{"formula": "hydroxylated α-Al2O3(0001) (15.3 bridging OH/nm²)", "case": "C atom (in a molecule with no bond to the surface; bonded to 3 H and Pt; one of 3 alike) of intact adsorbed Pt(MeCp)Me3, at a coverage of 0.73/nm²", "xc": "r2SCAN ΔSCF on r2SCAN+rVV10 geometries", "remark": "not checked against measurements", "core-level C 1s binding-energy shift (relative to C bonded to 3 H and Pt in gaseous Pt(MeCp)Me3) [eV]": -0.66, "initial-state part of the C 1s shift (relative to C bonded to 3 H and Pt in gaseous Pt(MeCp)Me3) [eV]": -0.05, "final-state (screening) part of the C 1s shift (relative to C bonded to 3 H and Pt in gaseous Pt(MeCp)Me3) [eV]": -0.61}
{"formula": "O-precovered Ru(0001) (0.25 ML, hcp sites, 2×2)", "case": "C atom (bonded to H, 2 C and Ru; one of 7 alike) of intact adsorbed Ru(EtCp)2, at a coverage of 0.99/nm²", "xc": "r2SCAN ΔSCF on r2SCAN+rVV10 geometries", "remark": "not checked against measurements; the hole is probably overscreened in this small cell", "core-level C 1s binding-energy shift (relative to C bonded to H, 2 C and Ru in gaseous Ru(EtCp)2, a mean over 7 such atoms, after adding the adsorbate-free surface's work function) [eV]": 0.09, "final-state (screening) part of the C 1s shift (relative to C bonded to H, 2 C and Ru in gaseous Ru(EtCp)2, a mean over 7 such atoms, after adding the adsorbate-free surface's work function) [eV]": -1.30}
{"formula": "low-cristobalite SiO2 (101) facet carrying trimethylsilyloxy groups at 2.4/nm² and OH at 2.4/nm²", "case": "C atom (in CH2; bonded to 2 H, and to C and Si of the surface) of reacted CH2 (turned into C2H5 (with CH3 from the slab, on Si)), at a coverage of 0.61/nm²", "xc": "PBEsol ΔSCF on r2SCAN+rVV10 geometries", "remark": "not checked against measurements; one of several forms of this termination; other products may be lower", "C 1s binding energy shift relative to C bonded to 4 H in gas-phase CH4 [eV]": -1.98}
{"formula": "hydroxylated (001) surface of monoclinic HfO2 with 7.6 bridging OH groups per nm²", "case": "C atom (in C2H5Zn; bonded to 3 H and C) of the adsorbed product of the step O-H* + ZnEt2 → O-ZnEt* + C2H6, at a coverage of 0.95/nm²", "xc": "r2SCAN ΔSCF on r2SCAN+rVV10 geometries", "remark": "not checked against measurements; the product may have lower forms", "C 1s XPS binding-energy shift relative to C bonded to 3 H and C in gaseous diethylzinc (DEZ) [eV]": -1.01, "initial-state part of the C 1s shift (relative to C bonded to 3 H and C in gaseous ZnEt2) [eV]": 0.05, "final-state effect on the C 1s BE shift relative to C bonded to 3 H and C in gaseous ZnEt2 [eV]": -1.06}
{"formula": "β-Si3N4(0001) with 6.0 F and 6.0 NH per nm²", "case": "C atom (bonded to 3 H and Al; one of 3 alike) of intact adsorbed AlMe3, at a coverage of 0.67/nm²", "xc": "r2SCAN ΔSCF on r2SCAN+rVV10 geometries", "remark": "not checked against measurements; at best metastable, as a reacted form is lower", "C 1s core-electron binding energy shift (ΔCEBE) relative to C attached to 3 H and Al in an isolated Al(CH3)3 molecule [eV]": -1.31, "initial-state contribution to ΔEB(C 1s), referenced to the C site with one Al and 3 H neighbors in Al(CH3)3(g) [eV]": -0.44, "final-state part of the C 1s binding-energy shift vs. C bonded to 3 H and Al in gas-phase TMA [eV]": -0.87}
{"formula": "SiO2 on the polar faces of 4H-SiC", "case": "C atom (bonded to 1 H at 1.10 Å and 3 Si at 1.86 to 1.87 Å; bonded to the added H; 1.0 Å into the 4H-SiC from the interface at the Si face (0001) of 4H-SiC) at a Si vacancy with added 2 H (charge 0; 3.0 Å into the 4H-SiC from the interface at the Si face (0001) of 4H-SiC) in a stack", "xc": "PBEsol ΔSCF on HSE06 geometries", "remark": "atoms' shifts narrowly missed their lab check; one small model of the interface", "C 1s binding energy shift with respect to the average in the interior of defect-free 4H-SiC [eV]": 0.22, "initial-state part of ΔEB(C 1s) w.r.t. the mean EB of interior sites in 4H-SiC with the defect absent [eV]": -0.20, "C 1s binding energy shift due to final-state effects, relative to the average inside the 4H-SiC with the defect absent [eV]": 0.42}
{"formula": "adsorbate-free W (110) facet", "case": "C atom (bonded to H, 2 C and Ru; one of 2 alike) of intact adsorbed tricarbonyl(1,3-cyclohexadiene)ruthenium, at a coverage of 0.88/nm²", "xc": "RPBE ΔSCF on r2SCAN+rVV10 geometries", "remark": "not checked against measurements; partly dissociated, with a bond stretched by over 18%", "core-level C 1s binding-energy shift (relative to C bonded to H, 2 C and Ru in gaseous Ru(chd)(CO)3, a mean over 2 such atoms, after adding the adsorbate-free surface's work function) [eV]": -1.56}
{"formula": "hydroxylated wurtzite ZnO(10-10), with 3.0 terminal OH, 3.0 bridging OH and 3.0 H2O per nm²", "case": "C atom (in C2H6Al; bonded to 3 H and Al; one of 2 alike) of the adsorbed product of the step O-H* + AlMe3 → O-AlMe2* + CH4, coverage 0.75 per nm²", "xc": "r2SCAN ΔSCF on r2SCAN+rVV10 geometries", "remark": "not checked against measurements; the product may have lower forms", "C 1s core-electron binding energy shift (ΔCEBE) relative to C attached to 3 H and Al in an isolated Al(CH3)3 molecule [eV]": -1.61, "initial-state contribution to ΔEB(C 1s), referenced to the C site with one Al and 3 H neighbors in Al(CH3)3(g) [eV]": -0.70, "final-state part of the C 1s binding-energy shift vs. C bonded to 3 H and Al in gas-phase TMA [eV]": -0.91}